Calculated properties

| Crystal | Space group | Method | Bulk modulus B [GPa] |
|---|---|---|---|
| tetragonal Nb2ReAu2 | No. 139 | r2SCAN | 225 |
| tetragonal ZrTaIr2 | No. 123 | PBE | 216 |